orthorhombic Sr2HgP2 in Cmc21, No. 36, neutral missing strontium atom (5-fold site), 30-atom cell, from the pure elements; PET-MAD-S 1.6+D3(BJ) (machine-learned potential); ΔEf 4.5 eV
monoclinic PdAgS4(010) slab in P2/c, No. 13, 11.6 Å film; HSE06; density of states N(E) averaged over approximately EF ± 0.2 eV 0.476 states/eV per atom
rhombohedral CsSrCaO6I in R3, No. 146; r2SCAN (remark: doubtful: two programs disagree under PBEsol); electron effective mass 0.66 m0
Hf3TiPd2 in P4mm, neutral Pd vacancy (8-fold site), 24-atom cell, from the pure elements; r²SCAN+SOC (remark: doubtful: it includes the strain energy of another functional's geometry); ΔEf 2.5 eV
monoclinic K2IrBr6(001) slab in C2/m, No. 12, 11.9 Å film; LDA; magnetic moment per atom 0.1 μB per atom
trigonal TlGeSbBr6(11-20) slab in P312, No. 149, 7.1 Å film; r2SCAN; ionisation energy 6.4 eV
trigonal In4Au3SnBi in P3m1, No. 156; PBEsol; density of states N(E) averaged over approximately EF ± 0.4 eV 0.363 states/eV per atom
Sr5CaO6 in C2/m, P substituting for O (site 2 of 2), 1 in 24; vdW-DF; total magnetic moment per cell 1 μB; highest spin moment of any atom 0.578 μB
rhombohedral Cr4SbSe8 in R-3m, No. 166, tellurium substitutional on selenium (3-fold site), 1 in 16; r²SCAN-L; density of states N(E) averaged over approximately EF ± 0.4 eV 0.366 states/eV per atom; spin polarisation near the Fermi level 79.56 %; total magnetic moment per cell 22.17 μB; highest spin moment of any atom 3.163 μB
tetragonal CaRuRhAs2 in I-4m2, No. 119; PET-OMAD-S (machine-learned potential) (remark: doubtful: it relaxed to a cell whose proportions differ from the given one's by over 8%); Hill shear modulus 49.04 GPa; isotropic Young's modulus in the Voigt–Reuss–Hill (VRH) scheme 126.3 GPa; c11 198.0 GPa; c12 78.02 GPa; c13 63.52 GPa; c33 119.3 GPa
orthorhombic YScInN3 in Pmmn, No. 59; HISS (remark: doubtful); harmonic mean of the directional hole effective masses 0.600 m0
TiV5Mn4 in P4/mmm, (110) surface, 8.1 Å film; r2SCAN; avg. NN distance rNN 2.392 Å; film thickness measured between the outermost atomic centers 6.154 Å; min. internuclear distance 2.328 Å
monoclinic KV5S8 in C2/m, No. 12, neutral missing sulfur atom (site 1 of 4), 28-atom cell; PBEsol+DMFT; maximum PM-phase persistent d-shell moment 2.594 μB; highest instantaneous on-site magnetic moment of the d electrons 2.857 μB
tetragonal Nb2FeNiSn2 in I-42d, No. 122; HSE06; Hill shear modulus 83.91 GPa; isotropic Young's modulus in the Voigt–Reuss–Hill (VRH) scheme 216.4 GPa; c11 315.3 GPa; c12 98.56 GPa; c13 98.88 GPa; c33 319.1 GPa
Sn2S3Te, nitrogen substitutional on sulfur (site 2 of 3) in a sheet, 1 in 18; PBEsol (remark: doubtful); WF 5.5 eV
tetragonal Ir2Co3 in I4/mmm, No. 139; PET-OMat-S (machine-learned potential) (remark: without LO-TO splitting); highest Γ-point phonon frequency 240 1/cm